ωB97M-V/C-PCM//B3LYP-D4 predicts that OH⁻ attack on Ge(OH)3-F in water leading to Ge–F cleavage (3 additional explicit H₂O, etchant at 1 mol L⁻¹, associative reaction path) (remark: this method missed its lab check) has a Gibbs energy change ΔG for forming the prereaction complex from the separated reactants at 25 °C of -30.5 kJ mol⁻¹, a ΔG‡(TS1) relative to separated reactants (Ge–O formation + 2 H transfers, 25 °C) of -8.8 kJ mol⁻¹, a free energy of the adduct intermediate relative to the isolated reactants at 25 °C of -66.2 kJ mol⁻¹, a ΔG of TS2 vs. separated reactants (Ge–F cleavage, 25 °C) of -45.2 kJ mol⁻¹ and a ΔG of the product complex vs. separated reactants (25 °C) of -57.4 kJ mol⁻¹. optB88-vdW//r2SCAN+rVV10 gives the reaction MoO2Cl2 → MoOCl* + O* + Cl* (in which further bonds part too) on bare Mo(110) (1.12 nm² cell) (remark: not checked against measurements; other bonds change too) an adsorbed-product state energy with respect to the isolated reactants of -5.51 eV. HSE06 gives Y-doped polar orthorhombic (Pca2_1) Hf0.5Zr0.5O2 with Y on 6.25% of cation sites, compensating vacancies on 1.56% and uncompensated vacancies on 3.12% of the O sites (zero stress, one Hf15Zr15Y2O61 special quasirandom structure (SQS)) (remark: not checked against measurements) an isotropic aggregate bulk modulus, (KV + KR)/2 of 201 GPa and a Hill-averaged shear modulus of 99 GPa. rev-vdW-DF2 gives adsorbed CHCHCHCHC on silicon-terminated MoSi2(10-11) (hexagonal polymorph) a net QTAIM charge on the adsorbate of -2.74 e, a work-function difference between the surface with and without the adsorbate, one adsorbate per 1.07 nm² of -0.57 eV and a maximum harmonic vibrational wavenumber of the adsorbate of 3071 cm^-1. RPBE ΔSCF on r2SCAN+rVV10 geometries predicts that a surface Al atom (bonded to 6 Ru and 2 Al, and to F of the adsorbate; level with the adsorbate-free surface's top heavy atom; one of 2 alike) beside reacted MoF6 (split into F5Mo (on Al and Ru) and F (on Al and Ru)) on bare RuAl(110) (coverage 1.00 per nm²) (remark: its lab check passed, but had no case like this; its calibration, in a metal, may not carry over; other products may be lower) has an Al 2p3/2 BE (vs. EF, one-point calibration to experiment) of 72.45 eV. r2SCAN ΔSCF on r2SCAN+rVV10 geometries gives an N atom (bonded to H, 2 C and Zr) of intact adsorbed Zr(NMe2)4 on Ru(0001), with a full layer of H in fcc hollows (coverage 0.99 per nm²) (remark: its lab check passed, but had no case like this; partly dissociated, with a bond stretched by over 18%; a bond of the surface opens) a N 1s BE (vs. EF, one-point calibration to experiment) of 399.20 eV. RPBE-D3//r2SCAN+rVV10 gives AlCl3 adsorbed on bare GaN(10-10) (coverage 1.01 per nm², intact) (remark: not checked against measurements; counts from the monomer, though the vapour can be largely dimers; at best metastable, as a reacted form is lower in r2SCAN+rVV10) an electronic adsorption energy ΔE_ads, exothermic negative of -3.06 eV. CCSD(T)//ωB97X-D3(BJ) gives the abstraction reaction TaI5 + SiH3 → TaI4 + SiH3I in the gas phase (remark: the same calculation in ωB97M-V missed its lab check on transition metals' reaction enthalpies; strong spin-orbit coupling is left out) a 298 K reaction enthalpy of -123.0 kJ mol⁻¹. RPBE//r2SCAN+rVV10 predicts that the etch step (*Ge)(*Si)SiF2 + HF(g) → (*Si)SiF3 + *GeH (HF breaking the Si-Ge back bond; once the site has reacted with 1 HF) on Si0.5Ge0.5(100)-(2×1) surface, each dimer atom capped by one H (site with one Si initially bonded to two F (1.60, 1.60 Å), one Si (2.35 Å) and one Ge (2.38 Å), cell area 1.22 nm²) (remark: not checked against measurements; one random arrangement of the alloy) has an adsorption energy of the reactant in the initial state, negative when bound of 0.09 eV and an E(product) − E(separated reactants) of -0.52 eV. transition-state theory on ωB97M-V//r2SCAN+rVV10 predicts that the reaction Ru(tmm)(CO)3 → Ru(tmm)(CO)2* + CO (Ru(tmm)(CO)3 = tricarbonyl(trimethylenemethane)ruthenium) at a full inhibitor layer of pyridine (bound by pyridine + H* → C5H6N*; 1.4 per nm²) on a-TiO2 (4.1 OH/nm²) (1.46 nm² periodic slab, gas held at 10 Pa) (remark: not checked against measurements; an unconfirmed saddle; one patch of a glass that a learned potential made; the reference layer relaxed to a lower form; with estimated vibrations) has an Arrhenius activation energy for reaction from the adsorbed state (250 °C) of 1.55 eV, a log10 of the forward rate constant from the adsorbed state (s⁻¹) at 250 °C of -2.2, a log10 of the reverse rate constant in s⁻¹ at 250 °C of 6.1 and a log10 of the reactive uptake coefficient at 250 °C of -13.3. r2SCAN+rVV10 with PBEsol's Born charges and ε∞ gives a perovskite superlattice with SrTiO3 and LaAlO3 layered parallel to the (110) plane (2 and 2 cation planes in turn, stress-free, space group P2/m, pseudocubic axes a ≤ b, single domain at 0 K and fixed strain) (remark: this method missed its lab check; omits the quantum motion that keeps real SrTiO3 non-polar) a smallest eigenvalue of the static dielectric tensor of 39.7, a middle eigenvalue of the static dielectric tensor of 47.1 and a largest principal zero-frequency dielectric constant of 58.4. r2SCAN gives the hydrogen interstitial (H_{i}) in zircon-type HfSiO4 a QTAIM charge of the H atom with the defect in the +1 charge state of 0.63 e and a QTAIM charge of the H atom with the defect in the -1 charge state of -0.76 e. harmonic transition-state theory on optB88-vdW//rev-vdW-DF2 predicts that CH3CH2OH(a) → CH3CH2O(a) + H(a) on the Rh(111) surface with a preadsorbed chlorine density of 6.0 atoms/nm² (1.01 nm² of surface per periodic cell) (remark: the same calculation in rev-vdW-DF2 missed its lab check on clean surfaces' barriers) has a log10 of the forward rate coefficient in s⁻¹ at 200 °C of 3.0, a log10 of the forward rate coefficient in s⁻¹ at 300 °C of 4.7, a log10 of the forward rate coefficient in s⁻¹ at 400 °C of 6.0 and a base-10 logarithm of the per-site reverse rate constant in s⁻¹ at 300 °C and unit coverages of 8.0. r2SCAN+rVV10 predicts that a free-standing (-101) film of 8 cation layers cut from monoclinic (P21/c) Hf0.5Zr0.5O2 (Hf and Zr in alternate planes, at +3% biaxial strain, bare) (remark: this method missed its lab check) has an interlayer relaxation between cation layers 1 and 2 relative to the bulk (numbered from the surface, averaged over both faces) of -12.9 %, an interlayer relaxation between cation layers 2 and 3 relative to the bulk (numbered from the surface, averaged over both faces) of -5.7 %, an interlayer relaxation between cation layers 3 and 4 relative to the bulk (numbered from the surface, averaged over both faces) of 1.5 % and an interlayer relaxation between cation layers 4 and 5 relative to the bulk (numbered from the surface, averaged over both faces) of -4.9 %. r2SCAN+rVV10 predicts that H2O2/Cu(111), clean surface (coverage 1.14 per nm², reacted: split into 2 × OH (on Cu), 1 O-O bond opened) (remark: this method missed its lab check; other products may be lower) has a reactive adsorption energy from the gas (negative if exothermic) of -4.04 eV. HSE06 on r2SCAN+rVV10 geometries gives an antipolar o-HfO2 (201) film (Pbca, freestanding, 3 cation layers thick) (indices based on a 10.0 × 5.2 × 5.0 Å unit cell, bare surfaces) (remark: not checked against measurements) an energy of the parent bulk crystal relative to the bulk monoclinic (P21/c) phase of 57.8 meV per cation.